Simulation summary

| Formula | Space group | Functional | Result |
|---|---|---|---|
| rhodium tetrafluoride (RhF<sub>4</sub>) | Fdd2 | r²SCAN shifted to the HSE06 gap | static refractive index n(0) 2.04; electronic part of the relative permittivity (ε<sub>el</sub>) 4.15; refractive index at 589 nm 3.37; birefringence in the long-wavelength limit 0.173; birefringence value (Δn) at λ = 589 nm 1.695; threshold energy for direct absorption of 1 per micrometer 2.08 eV |
| PPdSr | I4<sub>1</sub>md | DFT-r2SCAN | 4d-projected local density of states at the Fermi level per eV per strontium atom 0.21; 4d-projected local density of states at the Fermi level per eV per palladium atom 0.34; 3p-projected local density of states at the Fermi level per eV per phosphorus atom 0.56 |